Calculated properties

| formula | space group | theory | result |
|---|---|---|---|
| Hf$_{2}$TiCrC$_{4}$ | C2/m, no. 12 | PBEsol | lowest optical phonon at the zone centre (negative if imaginary) 152.4 cm⁻¹ |
| Cu2HgGeS2Se2 | Fmm2 | HSE06 | calculated widest gap near the Fermi level 0.899 eV; calculated gap between filled and empty levels 0.899 eV |